Computed values

## Hf<sub>3</sub>SiO<sub>8</sub> [C2/m, #12]
r2SCAN results
electron band mass: 0.72 m_e

## Sn<sub>2</sub>Si<sub>2</sub>CGe<sub>3</sub> [R3m, #160]
PBEsol results
average volume per atom: 22 Å³/atom